First-principles data

Ag2Al2SeS3 (space group C2) by HSE06, on the structure from r2SCAN -> HSE06 electronic dielectric constant 5.22
YScSe3 (space group Pnma) by HSE06, on the structure from r2SCAN+rVV10 -> HSE06 electronic dielectric constant 7.93
GeSi7 (space group P-43m) by HSE06, on the structure from r2SCAN -> HSE06 electronic dielectric constant 11.48
Hg2GeSiP4 (space group I-4) by HSE06, on the structure from r2SCANh -> HSE06 electronic dielectric constant 11.54
HfSnO4 (space group P2/c) by HSE06, on the structure from r2SCAN -> HSE06 electronic dielectric constant 4.02
PbVO3 (space group P4mm) by HSE06, on the structure from r2SCAN+U -> HSE06 electronic dielectric constant 5.15
Ag2CdSiS4 (space group Pc) by HSE06, on the structure from r2SCAN -> HSE06 electronic dielectric constant 5.36
Cs2ZrSe3 (space group Cmcm) by HSE06, on the structure from r2SCAN -> HSE06 electronic dielectric constant 4.33
SrNi4O8 (space group R-3m) by HSE06, on the structure from r2SCAN+U -> HSE06 electronic dielectric constant 5.83
chalcopyrite CuGaSe2 by HSE06, on the structure from r2SCAN+rVV10 -> HSE06 electronic dielectric constant 7.74 [observed: electronic permittivity 7.3 (298 K, from refractive index squared)]
Ba3Mo2O9 (space group R-3c) by HSE06, on the structure from r2SCAN -> HSE06 electronic dielectric constant 3.95
CaGe2O5 (space group P-1) by HSE06, on the structure from r2SCAN+rVV10 -> HSE06 electronic dielectric constant 3.40
Ga2BP3O12 (space group P63/m) by HSE06, on the structure from r2SCANh -> HSE06 electronic dielectric constant 2.69
Ti(SeO3)2 (space group P21/c) by HSE06, on the structure from r2SCAN -> HSE06 electronic dielectric constant 4.01
Al2SnO5 (space group Cmcm) by HSE06, on the structure from r2SCANh -> HSE06 electronic dielectric constant 3.15
Ge2TeSe2 (space group Cc) by HSE06, on the structure from r2SCAN+rVV10 -> HSE06 electronic dielectric constant 6.53
Ti2SnO6 (space group P42/mnm) by HSE06, on the structure from r2SCAN -> HSE06 electronic dielectric constant 5.22